Simulation summary

According to ωB97X-D3(BJ), gaseous Mg(SH)2⁺ (doublet, cation of: bis(sulfanyl)magnesium) has a Mg-S distance (center to ligand) of 2.312 Å and a S-Mg-S angle of 81 degrees.